Calculated properties

fourth intermediate in the aqueous cleavage of the Si-N bond of SiF3-N(SiH3)2 (a cluster model of silicon nitride) by HF, 6 further explicit waters, etchant at 1 mol/L, associative path; at this point: adduct by ωB97M-V/SMD//B3LYP-D4 => Si-N Wiberg bond order (bond to the leaving group) 0.40, intrinsic atomic orbital charge on the central Si 1.95 e, intrinsic atomic orbital charge on the leaving N -1.09 e, Si-O Wiberg bond order (new bond) 0.54
the intermediate in the aqueous cleavage of the Si-O bond of Si(CH=CH2)(CH3)2-OSiH3 (a cluster model of a silylated oxide or low-k film) by HF2⁻, 3 further explicit waters, etchant at 1 mol/L, associative path; at this point: adduct by ωB97M-V/SMD//B3LYP-D4 => Si-O Wiberg bond order (bond to the leaving group) 0.42, intrinsic atomic orbital charge on the central Si 1.53 e, intrinsic atomic orbital charge on the leaving O -0.97 e, Si-F Wiberg bond order (new bond) 0.34
Ta2AlC [P63/mmc], F trapped at a vacancy of Al, F next to 2 Al and 2 Ta by r2SCAN meta-GGA => vibrational energy ħω of F in the fixed host (lowest of three modes) 27 meV, vibrational energy ħω of F in the fixed host (middle of three modes) 31 meV, vibrational energy ħω of F in the fixed host (highest of three modes) 45 meV
α-quartz SiO2(0001) with a geminal-silanol density of 9.7 nm⁻², plus 4.2 HCl/nm², recoil ejection of H2O from the surface, 7.016 eV center-of-mass recoil of H2O along the outward normal, with its O atom 3.30 Å below the highest atom and 1 O-Si bond to the substrate, cell area 1.44 nm², T = 0 K, one trajectory by r2SCAN molecular dynamics (remark: may be off, as the trajectory didn't conserve energy well) => rise of the H2O (at 197.91 fs) 3.51 Å, rise of the H2O (at 220.92 fs) 4.01 Å, rise of the H2O (at 241.45 fs) 4.51 Å
hydroxylated m-HfO2(-111) with 2.3 terminal OH, 2.3 bridging OH and 2.3 H2O per nm², Br atom (bonded to Hf of the surface; accepting 2 H bonds from O) of reacted HBr (split into Br (on Hf) and H (on O)), areal coverage of 0.76 per square nanometer by HSE06 ΔSCF on r2SCAN+rVV10 geometries (remark: its lab check passed, but had no case like this; other products may be lower) => core-level Br 3d5/2 binding energy (from the vacuum level of the adsorbate-free surface, calibrated to one measured line) 73.30 eV
outward diffusion of H at the Pd(111) surface, the most weakly bound atom of an adsorbed layer of 10.1 H atoms/nm² (6 per cell), with the others left on the surface, from its most stable site up to 2.15 Å deep to that on the surface, no tunneling by r2SCAN+rVV10 + harmonic transition-state theory on rescaled rev-vdW-DF2 geometries and vibrations (remark: not checked against measurements) => log10 of the rate constant in s⁻¹ (200 °C) 11.7, log10 of the rate constant in s⁻¹ (300 °C) 11.8, log10 of the rate constant in s⁻¹ (400 °C) 12.0
interstitial O near the interface of amorphous HfO2 on amorphous InGa3Zn2O8, 5.9 Å into the amorphous InGa3Zn2O8 from interface 1, bonded to 1 Ga + 1 O + 1 Zn at charge 0, bonded to 3 Ga at charge -2 by HISS (remark: one site in one model; includes a wider rearrangement of the stack; not converged with the cell's size; its depth differs with its charge; the same calculation in HSE06 missed its lab check) => transition level above valence band of amorphous InGa3Zn2O8 (0/-2) 2.31 eV
anatase TiO2:Be,W (1 Be and 1 W at Ti sites, 16-formula-unit cell), most stable arrangement identified, P1 cell fully relaxed at 0 GPa, ideal anatase axis convention with a ≤ b by r2SCAN+rVV10 (remark: this method missed its lab check; the cell is polar, so this may be a frozen ferroelectric's response) => soft-mode frequency along a 272 cm-1, soft-mode frequency along b 251 cm-1, soft-mode frequency along c 326 cm-1, soft-mode share of the ionic permittivity along a 0.18, soft-mode share of the ionic permittivity along b 0.17, soft-mode share of the ionic permittivity along c 0.14